We ran r2SCAN+rVV10 on Pd5Br2Cl8 [C2/m] and found that its ρ is 4.78 g/cm³, its energy above the lowest-energy combination of other phases is 7 meV atom⁻¹ and its E_coh is 3.02 eV/atom.

We ran r²SCAN on ZnMn2Se4 [Fd-3m] and found that its magnetic moment is 1.14 μB/atom.

We ran HSE on Cu3PS4 (copper thiophosphate) [Pmn21] and found that its computed E_gap is 2.48 eV.

We ran r2SCAN+rVV10 on ordered PbAu2Se0.5S1.5 [P21] and found that its magnetic moment is 0.00 μB/atom.